{"formula": "Si (elemental silicon)", "case": "Au substitutional complexed with an Al substitutional (Au_Si–Al_Si), charge +1, spin 1/2, about Cs symmetry, nucleus: Si with 4 Si at 2.35 to 2.36 Å, 3.77 Å from the atom with the most spin", "xc": "r2SCAN on HSE06 geometries", "remark": "the isotropic part lacks core polarization", "²⁹Si Fermi contact term [MHz]": -11.2, "²⁹Si anisotropic HFCC A_aniso (A∥ = A_iso + 2A_aniso) [MHz]": -3.08}